First-principles data

- AlGaNP in P3m1, neutral point defect P_N, 36 atoms per supercell, pure elements as reference: LDA (remark: doubtful: it includes the strain energy of another functional's geometry) formation energy 0.51 eV